{"formula": "Pb3SiGe4", "sg": "P-43m", "xc": "AM05", "theoretical electronic band gap [eV]": 0.00}